Computed values

Within r²SCAN+rVV10, AgCuCdSiTe4 in I-4 (at 300 K) is found to have an a-axis lattice thermal conductivity of a single 100 nm grain of 1.2 W m-1 K-1, a grain-interior phonon thermal conductivity parallel to b at 100 nm grain size of 1.2 W m-1 K-1 and an intragrain lattice thermal conductivity along c for a grain size of 100 nm of 0.83 W m-1 K-1.